Simulation summary

Within r²SCAN with semicore states, an O atom (bonded to 1 In, 1 Ga and 1 Zn at 1.88 to 2.11 Å) in amorphous In-Ga-Zn oxide (In:Ga:Zn = 3:2:1) (defect-free, quenched sample 3) (remark: such values missed their lab check; a learned potential made the glass) is found to have a C_Q (e²qQ/h) of ¹⁷O of 2.64 MHz. Within HISS, V_O in amorphous In-Si-O (In:Si = 14:1 at. ratio) (mean over sites) (remark: a learned potential made the glass; not checked against measurements) is found to have a minimum single-hop barrier for vacancy migration, q = +2 of 0.53 eV. Within ωB97M-V/C-PCM//B3LYP-D4, the aqueous cleavage of the W-O bond of WO2(OH)-OWO2OH (a cluster model of WO3) by HF2⁻ (6 further explicit waters, etchant at 1 mol/L, a path on which the metal first binds the new group) (remark: this method missed its lab check; the change with temperature is unreliable; the metal has fewer neighbors than in many solids, so may react far more easily than its film; the metal may hold too few waters; ωB97M-V's barriers on metals are below measured ones; forms with a further bridge, which can be much lower, were left out) is found to have a log10 of the Eyring rate constant per bond (s⁻¹) at 80 °C and 1 M etchant of 3.2. Within r²SCAN+rVV10//rev-vdW-DF2, an adlayer of tmeda on Al-terminated NiAl(100) (1.0 nm² cell, tmeda: tetramethylethylenediamine) (remark: not checked against measurements) is found to have an average chemisorption or physisorption energy per adsorbate at 1.0 per nm², negative if bound of -1.88 eV, an average chemisorption or physisorption energy per adsorbate at 2.0 per nm², negative if bound of -1.29 eV and an average chemisorption or physisorption energy per adsorbate at 3.0 per nm², negative if bound of -1.18 eV.